## gaseous PH(NMe2), name: (dimethylamido)hydridophosphorus
ωB97X-D3(BJ) results
Hirshfeld atomic charge of P: 0.01 e
Hirshfeld charge q of the H atom bonded only to the central P: -0.02 e
Hirshfeld partial charge of the N(CH3)2 ligand: 0.01 e
integrated spin density on the P atom (Hirshfeld partitioning): 0.70
Hirshfeld spin density on the terminal H of the central P atom: 0.03
Hirshfeld spin on the dimethylamide ligand: 0.26

## gaseous P(vinyl), name: vinylphosphorus
ωB97X-D3(BJ) results
Hirshfeld atomic charge of P: 0.11 e
Hirshfeld partial charge on the CH=CH2 group: -0.11 e

## gaseous PCl2(OEt), name: dichloro(ethoxy)phosphine
ωB97X-D3(BJ) results
Hirshfeld atomic charge of P: 0.28 e
charge on each chlorine atom by Hirshfeld partitioning: -0.11 e
sum of Hirshfeld atomic charges over the ethoxo ligand: -0.05 e

## gaseous PH2(OSiMe3)⁻, doublet, anion of: (trimethylsiloxy)phosphine
ωB97X-D3(BJ) results
remark: the ion is at best metastable
Hirshfeld atomic charge of P: -0.17 e
charge from Hirshfeld population analysis on each terminal H bound to the central P: -0.04 e
Hirshfeld charge on the trimethylsiloxo ligand: -0.74 e
integrated spin density on the P atom (Hirshfeld partitioning): 0.72
Hirshfeld atomic spin population of each lone hydrogen atom on the central phosphorus: 0.03
Hirshfeld spin population on the trimethylsiloxo ligand: 0.22

## gaseous P(OH)2⁻, triplet, in loosely held pieces, anion of: dihydroxophosphorus
ωB97X-D3(BJ) results
remark: a ground state's spin is unsure
Hirshfeld atomic charge of P: -0.41 e
integrated spin density on the P atom (Hirshfeld partitioning): 1.57

## gaseous PMe2(OSiMe3), name: dimethyl(trimethylsiloxy)phosphine
ωB97X-D3(BJ) results
Hirshfeld atomic charge of P: 0.18 e
sum of Hirshfeld atomic charges within each CH3 ligand: -0.03 e
Hirshfeld charge on the trimethylsiloxo ligand: -0.14 e

## gaseous PH2Ph⁺, doublet, cation of: phenylphosphine
ωB97X-D3(BJ) results
Hirshfeld atomic charge of P: 0.41 e
charge from Hirshfeld population analysis on each terminal H bound to the central P: 0.08 e
Hirshfeld charge on the phenyl ligand: 0.44 e
integrated spin density on the P atom (Hirshfeld partitioning): 0.55
Hirshfeld atomic spin population of each lone hydrogen atom on the central phosphorus: 0.04
Hirshfeld spin population on the phenyl ligand: 0.38

## gaseous PO, name: phosphorus monoxide
ωB97X-D3(BJ) results
Hirshfeld atomic charge of P: 0.29 e
Hirshfeld atomic charge of O: -0.29 e
integrated spin density on the P atom (Hirshfeld partitioning): 0.78
integrated spin density on the O atom (Hirshfeld partitioning): 0.22

## gaseous PCl3⁺, doublet, cation of: phosphorus trichloride
ωB97X-D3(BJ) results
Hirshfeld atomic charge of P: 0.45 e
charge on each chlorine atom by Hirshfeld partitioning: 0.18 e
integrated spin density on the P atom (Hirshfeld partitioning): 0.54
spin population (Hirshfeld) of each chlorine atom: 0.15

## gaseous PH2(SMe)⁺, doublet, cation of: (methanethiolato)phosphine
ωB97X-D3(BJ) results
Hirshfeld atomic charge of P: 0.36 e
charge from Hirshfeld population analysis on each terminal H bound to the central P: 0.08 e
Hirshfeld charge on the methanethiolato ligand: 0.47 e
integrated spin density on the P atom (Hirshfeld partitioning): 0.43
Hirshfeld atomic spin population of each lone hydrogen atom on the central phosphorus: 0.05
Hirshfeld spin population on the methanethiolato ligand: 0.49

## gaseous POBr2⁻, singlet, anion of: dibromooxophosphorus
ωB97X-D3(BJ) results
Hirshfeld atomic charge of P: 0.15 e
Hirshfeld atomic charge of O: -0.43 e
charge on each bromine atom by Hirshfeld partitioning: -0.36 e

## gaseous PFBr, name: bromofluorophosphorus
ωB97X-D3(BJ) results
Hirshfeld atomic charge of P: 0.20 e
Hirshfeld atomic charge of F: -0.13 e
Hirshfeld atomic charge of Br: -0.07 e
integrated spin density on the P atom (Hirshfeld partitioning): 0.79
integrated spin density on the F atom (Hirshfeld partitioning): 0.09
integrated spin density on the Br atom (Hirshfeld partitioning): 0.12

## gaseous P(NMe2)⁺, doublet, cation of: (dimethylamido)phosphorus
ωB97X-D3(BJ) results
Hirshfeld atomic charge of P: 0.55 e
Hirshfeld partial charge of the N(CH3)2 ligand: 0.45 e
integrated spin density on the P atom (Hirshfeld partitioning): 0.91
Hirshfeld spin on the dimethylamide ligand: 0.09

## gaseous PO(OMe)⁺, doublet, cation of: methoxooxophosphorus
ωB97X-D3(BJ) results
Hirshfeld atomic charge of P: 0.82 e
Hirshfeld charge q of the O atom bonded only to the central P: -0.12 e
charge on the MeO ligand from Hirshfeld population analysis: 0.30 e
integrated spin density on the P atom (Hirshfeld partitioning): 0.51
Hirshfeld spin density on the terminal O of the central P atom: 0.31
sum of Hirshfeld atomic spin populations over the methoxo ligand: 0.18

## gaseous PCl5, name: phosphorus pentachloride
ωB97X-D3(BJ) results
Hirshfeld atomic charge of P: 0.32 e
min. signed Hirshfeld charge on one Cl atom: -0.14 e
highest q_Hirshfeld among the Cl atoms: -0.01 e